According to LDA, Ba2Ga3InO8 (space group #166) (remark: doubtful: it includes the strain energy of another functional's geometry) has a ΔE_mix vs. Fd-3m BaIn2O4 and Fd-3m BaGa2O4 of -2.862 meV atom⁻¹.